We ran DFT (LDA) on wurtzite Al0.75Sc0.25N with Mg on 4.17% of the cation sites and Zr on 4.17% of the cation sites (stress-free, one quasi-random Al32Sc12Zr2Mg2N48 cell, single domain) (remark: not checked against measurements) and found that its elastic stiffness C11 is 308 GPa, its elastic stiffness C12 is 154 GPa, its elastic stiffness C13 is 138 GPa, its elastic stiffness C33 is 202 GPa and its elastic stiffness C44 is 98 GPa.
We ran ωB97M-V//PBE0-D3(BJ) on the gas-phase reaction AlHF2 → AlHF + F (remark: not checked against measurements) and found that its BDE at 298 K is 659.8 kJ mol⁻¹, its ΔG (298 K, 1 bar) is 618 kJ mol⁻¹, its ΔG (500 K, 1 bar) is 589 kJ mol⁻¹ and its ΔG (700 K, 1 bar) is 561 kJ mol⁻¹.
We ran transition-state theory on r2SCAN+rVV10 on the reaction N-H* + HfCp(OMe)3 → N-Hf(OMe)3* + CpH (HfCp(OMe)3 = (cyclopentadienyl)trimethoxohafnium) on a-Si3N4 surface bearing 4.3 NH2 groups and 4.3 NH groups per nm² (1.16 nm² supercell, gas pressure 10 Pa) (remark: this method missed its lab check on sticking probabilities; its edge-sharing tetrahedra may be unusually reactive; one patch of a glass that a learned potential made; the slab has a lower form; with estimated vibrations) and found that its log10 of the attempt frequency for reaction from the adsorbed state in s⁻¹ at 250 °C is 13.3 and its log10[k(250 °C)/s⁻¹] for the adsorbed precursor state reacting is 1.7.
We ran transition-state theory on ωB97M-V//r2SCAN+rVV10 on the reaction [C2H5S2]* + MoO2Cl2 → Cl* + [C2H5S2]MoO2Cl at a full inhibitor layer of 1,2-ethanedithiol (bound by ethanedithiol + OH* → C2H5S2* + H2O; 2.7 per nm²), less one molecule per cell, on amorphous Al2O3 surface bearing 7.2 OH groups per nm² (1.11 nm² supercell, gas pressure 10 Pa) (remark: not checked against measurements; one patch of a glass that a learned potential made; the slab has a lower form; with estimated vibrations) and found that its activation energy for reaction out of the adsorbed state from the Arrhenius equation at 400 °C is 0.84 eV, its log10[k(400 °C)/s⁻¹] for the adsorbed precursor state reacting is 7.1, its log10(k_rev/s⁻¹) at 400 °C is 8.0, its Ea,des of the gaseous product at 400 °C (Arrhenius) is 1.07 eV, its log10 of the rate coefficient for desorption of the gaseous product in s⁻¹ at 400 °C is 12.1 and its log10 γ (γ = reaction probability per collision) at 400 °C is -1.2.
We ran DFT-r2SCAN on an isolated [111] nanowire with a diameter of 1.24 nm, made of Nb in Im-3m, cubic (temperature 300 K, axial current flow, 19 atoms in the 1D unit cell) (remark: not checked against measurements; magnetic here, unlike the bulk, perhaps spuriously; functionals differ widely on its moments) and found that its G_ball (ΔEF = -0.2 eV) is 17.1 G₀, its G_ball (ΔEF = -0.1 eV) is 15.7 G₀, its G_ball (ΔEF = +0.1 eV) is 15.1 G₀ and its G_ball (ΔEF = +0.2 eV) is 14.8 G₀.
We ran scalar-relativistic r2SCAN on an isolated neutral Fe–Ir atom pair (lowest electronic state found, unrestricted calculation) and found that its ⟨S^2⟩ at 0.7 Å separation is 3.82, its ⟨S^2⟩ at 0.8 Å separation is 3.81, its ⟨S^2⟩ at 0.9 Å separation is 3.82, its ⟨S^2⟩ at 1 Å separation is 3.83, its ⟨S^2⟩ at 1.1 Å separation is 0.75 and its ⟨S^2⟩ at 1.2 Å separation is 0.75.
We ran PBEsol ΔSCF on r2SCAN+rVV10 geometries on a surface O atom (bonded to Si, and to In of the adsorbate; 0.4 Å below the adsorbate-free surface's top heavy atom; one of 2 alike) beside the adsorbed product of the step O-H* + O-InMe2* → (O)2InMe* + CH4 (earlier: InMe3 binds at O-H and loses Me as CH4) on amorphous SiO2 bearing 4.1 OH groups per square nanometer (at a coverage of 0.69/nm²) (remark: its lab check passed, but had no case like this; one small patch, and a learned potential made the glass; the surface is metastable, as it has a lower form; the product may have lower forms) and found that its O 1s core ionization energy (relative to the vacuum level of the surface with no adsorbate, calibrated using one experimental peak) is 536.77 eV and its O 1s relative binding energy (substrate line set to zero) is -1.39 eV.
We ran DFT-PBEsol on substitutional palladium (Pd_Mo) in body-centered cubic Mo (remark: this method missed its lab check) and found that its relaxation volume ΔV_rel is -0.6 Å³, its dE_f/dε for biaxial strain in the (110) plane, tension positive is 12 meV/% and its ∂E_form/∂ε for [100] uniaxial loading with free lateral relaxation, tensile strain positive is 5 meV/%.
When a substitutional silicon impurity at the arsenic site (Si_As) in zinc-blende BAs (q = -1) is calculated with DFT-PBEsol, the Si–B distance to the 4 nearest B neighbors is 2.03 Å and the force constant k of the Si–B stretch (4 nearest B atoms) is 9.0 eV/Å².
When gaseous W(CO)(N2) (name: carbonyl(dinitrogen)tungsten) is calculated with ωB97M-V//ωB97X-D3(BJ) (remark: not checked against measurements; a ground state's spin is unsure), the IP_vert is 6.54 eV and the adiabatic ionization energy is 6.35 eV.
When an isolated neutral As–Br atom pair (lowest electronic state found, unrestricted calculation) is calculated with scalar-relativistic r2SCAN, the net number of unpaired electrons at 0.25 Å is 2, the net number of unpaired electrons at 0.3 Å is 0.00, the net number of unpaired electrons at 0.35 Å is 0.00, the net number of unpaired electrons at 0.4 Å is 0.00, the net number of unpaired electrons at 0.45 Å is 0.00 and the net number of unpaired electrons at 0.5 Å is 0.00.
We ran PBEsol + Landauer transport on O at the Σ5 (310)[001] symmetric tilt grain boundary in fcc Cu (interstitial, 2.47 solute atoms per nm²) (remark: the same calculation in r2SCAN missed its lab check on pure metals' clean boundaries) and found that its ΔγGB (specific resistance change from the clean GB) is 0.314 fΩ m², its resistance–area product (RA) is 0.466 fΩ m², its mean electron reflectance is 34.8 % and its Landauer conductance per unit area is 0.7474 ×10¹⁵ S/m².
When one Ne atom in a-ZrO2 is calculated with transition-state theory on rev-vdW-DF2 on r2SCAN+rVV10 geometries (remark: not checked against measurements; a learned potential made the glass; uncertain by an order of magnitude or more; a real film may be far more permeable), the lg P at 25 °C (permeability P in mol/(m·s·Pa), dilute permeant, median over 5 cells) is -67.9, the lg P at 200 °C (permeability P in mol/(m·s·Pa), dilute permeant, median over 5 cells) is -47.9 and the lg P at 400 °C (permeability P in mol/(m·s·Pa), dilute permeant, median over 5 cells) is -37.8.
When an extra strontium atom in organosilicate glass (SiCOH) in which every Si bears one methyl group (charge state 0, averaged over the lowest-energy site in each cell) is calculated with PBEsol on r2SCAN geometries (remark: not checked against measurements; the glass is a bond-switching model), the insertion energy relative to bulk Sr is 0.05 eV and the dissolution energy with respect to a free Sr atom is -1.76 eV.
When a Cl atom (bonded to 3 Ru of the surface) of the adsorbed product of the step TaCl5 → TaCl4* + Cl* on bare Ru(0001) (coverage 0.99 per nm²) is calculated with r2SCAN on r2SCAN+rVV10 geometries (remark: the product may have lower forms), the Cl Bader charge (ground state) is -0.46 e, the Bader charge on core-ionised Cl, counting the hole's positive charge is -0.02 e and the adsorbate's uptake of Bader electrons in response to core ionisation (overstates the charge transfer) is 0.64.
When C occupying an interstitial site at an asymmetric Σ = 75 grain boundary (52.2°, boundary planes (3 -4 0) and (2 -11 10)) in CsCl-type RuAl (number 2 of 125 candidate sites, most stable first, ranked by a machine-learned force field, solute areal density 0.75 nm⁻²) is calculated with r2SCAN + Landauer transport (remark: this method missed its lab check on pure metals' clean boundaries), the ΔγGB (specific resistance change from the clean GB) is 0.115 fΩ m², the resistance–area product (RA) is 1.46 fΩ m², the average reflection probability R for electrons incident from the (3 -4 0) grain is 66.4 %, the average reflection probability R for electrons incident from the (2 -11 10) grain is 66.5 % and the Landauer conductance per unit area is 0.4564 ×10¹⁵ S/m².
We ran B2GP-PLYP-D3(BJ)//ωB97X-D3(BJ) on gaseous SiH2(NCO) (name: dihydrido(isocyanato)silicon) (remark: not checked against measurements) and found that its IP_vert is 8.54 eV, its adiabatic ionization energy is 7.52 eV, its E(neutral) − E(anion) with both at the neutral equilibrium geometry is 1.13 eV, its AEA is 1.78 eV and its VDE of the anion is 2.45 eV.
When the reaction O-H* + InMe3 → O-InMe2* + CH4 (first ligand exchange) on hydroxylated monoclinic HfO2(001), with 7.6 bridging OH per nm² (1.06 nm² cell) is calculated with r2SCAN+rVV10, the d(In–O) of the new bond in the product is 2.21 Å.
When an In atom (bonded to 4 O at 2.01 to 2.07 Å) in amorphous In-Ga-Zn oxide (In:Ga:Zn = 4:2:3) (defect-free, quenched sample 3) is calculated with r2SCAN with semicore states (remark: such values missed their lab check, which had only other elements; a learned potential made the glass), the ¹¹⁵In quadrupolar coupling constant C_Q is 205 MHz.
We ran ωB97X-D3(BJ) on gaseous SiMe2(iPr)⁻ (singlet, anion of: isopropyldimethylsilicon) and found that its ZPE is 4.505 eV.
We ran r2SCAN+rVV10 on the etch step COF2(g) → COF (on 1 Ge) + F (on 1 Ge) (COF2 breaking its C-F bond) on buckled-dimer p(2×2) phase of the pristine Ge(100) surface (1.28 nm² supercell) (remark: not checked against measurements) and found that its forward barrier from the adsorbed state is 0.26 eV, its TS energy relative to isolated reactants is -0.31 eV, its reverse activation energy is 1.64 eV and its Ea,overall (largest value of later-state energy minus earlier-state energy) is 0.26 eV.
We ran HSE06 on r2SCAN geometries on an O atom (bonded to 2 In and 2 Zn; 3.50 Å from the defect) at an O vacancy holding one H (charge +1; as H on metal; the missing O was bonded to 1 In and 3 Zn; nearest metals Zn at 1.9 Å, Zn at 2.3 Å, In at 2.6 Å, Zn at 2.9 Å and Ga at 3.2 Å) in amorphous phase of InGaZnO4 (270 K/ps quench) (remark: such values missed their lab check; a learned potential made the glass; includes a lasting rearrangement of the glass) and found that its C_Q (e²qQ/h) of ¹⁷O is 5.10 MHz.
When one adsorbed B atom on the bare (100) surface of TiN is calculated with RPBE (remark: the same calculation in r2SCAN+rVV10 missed its lab check on barriers), the Ed (hopping, easiest direction) is 1.076 eV.
When gaseous ZrMe⁺ (triplet, cation of: methylzirconium) is calculated with ωB97X-D3(BJ), the net atomic charge of zirconium in the Hirshfeld scheme is 1.02 e, the Hirshfeld (stockholder) charge of the coordinated methyl group is -0.02 e, the Hirshfeld spin on Zr is 1.96 and the Hirshfeld spin population ρs(CH₃) is 0.04.
We ran r2SCAN-D4/SMD//B3LYP-D4 on the aqueous cleavage of the Si-O bond of Si(OH)2-O in the ring Si(OH)2O(SiH2O)2 (a cluster model of strained SiO2) by water (extra explicit H2O: 3, medium: pure water, mechanism: associative) (remark: this method missed its lab check) and found that its ΔG(separated reactants → reactant complex) at 25 °C is 8.6 kJ mol⁻¹, its G(TS1) − G(separated reactants) for Si–O formation at 25 °C is 46.2 kJ mol⁻¹, its Gibbs energy change from the separated reactants to the first intermediate (adduct) at 25 °C is 42.6 kJ mol⁻¹, its relative free energy at 25 °C of the adduct formed as the second intermediate, with the sum of the isolated reactants set to zero is 68.4 kJ mol⁻¹ and its product-complex free energy at 25 °C, referenced to the free reactants is -0.2 kJ mol⁻¹.
We ran HSE06 on r2SCAN+rVV10 geometries on monolayer SnSe2 on a polar monolayer of CuInP2Se6 (√3×√3 on 1×1 cells, rotated by 30°, the polar layer strained to fit, the polar layer's dipole away from SnSe2, which lies on its side without the Cu) (remark: not checked against measurements) and found that its calculated bandgap energy is 1.51 eV.
We ran PBEsol (partly with r2SCAN force constants) + T-matrix and Boltzmann transport on Pb on Al's site in wurtzite AlN in P63mc (charge +1, no free-carrier scattering, 1e20 defects/cm³, averaged over directions) (remark: the same calculation in r2SCAN missed its lab check on dopants that give free carriers; the defect's scattering is probably a little low; from a small supercell, whose images affect the defect strongly) and found that its loss of lattice thermal conductivity (LTC) at 300 K is 66 % and its defect contribution to the thermal resistivity at 300 K is 6.1 m K/kW.
When gaseous In(CF3)2⁻ (singlet, anion of: bis(trifluoromethyl)indium) is calculated with ωB97X-D3(BJ), the ZPE is 0.653 eV.
When an isolated neutral P–Os atom pair (lowest state identified, negative values mean the osmium end is negative) is calculated with scalar-relativistic r2SCAN, the dipole moment with the atoms 0.6 Å apart is 0.10 D, the dipole moment with the atoms 0.7 Å apart is 0.65 D, the dipole moment with the atoms 0.8 Å apart is 1.47 D, the dipole moment with the atoms 0.9 Å apart is 1.81 D, the dipole moment with the atoms 1 Å apart is 2.38 D and the dipole moment with the atoms 1.1 Å apart is -2.13 D.
We ran ωB97M-V//ωB97X-D3(BJ) on gaseous Ir(acac)⁺ (cation of: (acetylacetonato)iridium) and found that its GS spin multiplicity is 2.
We ran harmonic transition-state theory on optB88-vdW//rev-vdW-DF2 on H2O* + I* → HI* + OH* on Si-terminated NiSi2(111) (remark: the same calculation in rev-vdW-DF2 missed its lab check on barriers; a lower minimum lies just before the saddle; no saddle was found on the path) and found that its log10 of the forward rate constant in s⁻¹ at 200 °C, per site at unit coverages is 12.5, its log10 of the forward rate constant in s⁻¹ at 300 °C, per site at unit coverages is 12.6 and its log10 of the forward rate constant in s⁻¹ at 400 °C, per site at unit coverages is 12.7.
We ran r2SCAN-D4//ωB97X-D3(BJ) on the gas-phase dissociative electron attachment e⁻ + TaCl2I → TaCl2⁻ + I (remark: not checked against measurements; a ground state's spin is unsure) and found that its Eth (thermochemical, 0 K) is 2.18 eV.